Computed values

an isolated pair of neutral He and Li atoms, lowest electronic state found, classical scattering by the repulsive part of the potential, by centre-of-mass energy
functional: scalar-relativistic CCSD(T)
remark: not checked against measurements
diffusion cross-section Q⁽¹⁾ at E = 100 eV: 0.466 Å²
diffusion cross-section Q⁽¹⁾ at E = 300 eV: 0.138 Å²
diffusion cross-section Q⁽¹⁾ at E = 1000 eV: 0.0290 Å²

hydroxylated bixbyite In2O3(111) (3.4 bridging OH nm⁻²), reaction O-H* + In(acac)3 → O-In(acac)2* + Hacac (first ligand exchange), 1.78 nm² cell
functional: r²SCAN+rVV10
remark: not checked against measurements
adsorption energy before reaction (negative if bound): -2.03 eV
net reaction energy including product desorption, from separated reactants to separated products: -0.39 eV
best-site reaction energy including product desorption, from separated reactants to separated products (best of the sites found): -1.14 eV
reaction energy to the adsorbed product state, referenced to the separated reactants, before desorption: -1.66 eV
desorption energy of the gas-phase product: 1.26 eV

the gas-phase reaction Rh(thd)(cod) + NH3 → Rh(NH2)(cod) + Hthd, cod: 1,5-cyclooctadiene, thd: 2,2,6,6-tetramethyl-3,5-heptanedionato
functional: ωB97M(2)//PBE0-D3(BJ)
remark: not checked against measurements
heat of reaction at 298 K (ΔH, negative if exothermic): 190.0 kJ mol⁻¹

α-cristobalite SiO2(101) with 4.9 single silanols per nm², C atom (bonded to 3 H and C; one of 4 alike) of intact adsorbed Ti(OEt)4, coverage 0.61 per nm²
functional: r²SCAN ΔSCF on r²SCAN+rVV10 geometries
remark: its lab check passed, but had no case like this
binding energy E_b of the carbon 1s level with respect to the vacuum level of the surface without adsorbates (calibrated to one measured line): 290.02 eV

orthorhombic Pbca (antipolar) ZrO2 doped with Ge at a 3.12% cation-site fraction and made O-deficient by uncompensated vacancies on 1.56% of O sites, stress-free, one quasi-random Zr31GeO63 cell
functional: HSE06 on r²SCAN+rVV10 geometries
remark: not checked against measurements
energy relative to the polar orthorhombic Pca2_1 phase: -1.0 meV per formula unit

cleavage of hydrogen from surface-bound Si2H6, with SiH3SiH2 and H both staying adsorbed, on NbSi2(10-12) terminated by silicon
functional: RPBE//rev-vdW-DF2
remark: it probably has a faster way to split
activation energy (E_a) relative to the adsorbed reactant state: 0.01 eV
transition-state energy referenced to the vapor-phase reactant: -0.13 eV

surface reaction CH3C(O)CC(CH3)O_ads → CH3C(O)CC(CH2)O_ads + H_ads on single-crystal Ir(211)
functional: RPBE//rev-vdW-DF2
remark: not checked against measurements
reaction energy E_rxn, non-interacting separate adsorbates: 0.61 eV

zinc-blende GaP (F-43m), O on P's site next to Zn on Ga's site, net spin 1 μB at charge -1 and 0 μB at charge -2
functional: r²SCAN
remark: one charge is never the lowest (negative U); the pair isn't bound at some charges; one vibration describes it poorly; such values missed their lab check
Huang–Rhys factor S for relaxation in charge state -1 from the geometry of charge state -2: 67
effective phonon frequency ħΩ for charge state -1 in the -1/-2 configuration coordinate diagram: 16 meV
Huang–Rhys factor S for relaxation in charge state -2 from the geometry of charge state -1: 19
effective phonon frequency ħΩ for charge state -2 in the -1/-2 configuration coordinate diagram: 19 meV
PL FWHM (0 K, hole capture, initial charge -2): 0.18 eV

reaction Ru(tmm)(CO)3* → Ru(CH2C(CH)CH2)(CO)3* + H* on Ru(0001) precovered with 10.1 O per nm², 1.59 nm² cell, tmm: trimethylenemethane
functional: r²SCAN+rVV10//rev-vdW-DF2
remark: the same calculation in rev-vdW-DF2 missed its lab check on clean surfaces' barriers
activation energy (E_a) relative to the adsorbed reactant state: 0.95 eV
transition-state energy referenced to the vapor-phase reactant: -1.08 eV
transition-state energy relative to that on the clean surface, both referenced to the gas phase: 2.53 eV

gaseous IrFCl3, name: trichlorofluoroiridium
functional: CCSD(T)//ωB97X-D3(BJ)
remark: not checked against measurements; includes a large, rough spin-orbit shift
vertical ionisation energy (VIE): 10.80 eV

NdInO3 perovskite, stress-free, space group Pnma, pseudocubic axes a ≤ b ≤ c, single domain at 0 K and fixed strain
functional: LDA
static dielectric tensor component ε_aa: 23.9
total (electronic + ionic) dielectric constant along b: 19.3
static dielectric constant along c: 19.3

gaseous SiEt(NMe2)2, name: bis(dimethylamido)(ethyl)silicon
functional: binary-encounter-Bethe (BEB) theory on Hartree-Fock orbitals with an ωB97M-V threshold
remark: not checked against measurements
total electron-impact ionization cross section at 50 eV: 22.9 Å²
total electron-impact ionization cross section at 70 eV: 24.2 Å²
total electron-impact ionization cross section at 100 eV: 23.5 Å²
total electron-impact ionization cross section at 200 eV: 18.6 Å²
total electron-impact ionization cross section at 500 eV: 10.8 Å²
total electron-impact ionization cross section at 1000 eV: 6.54 Å²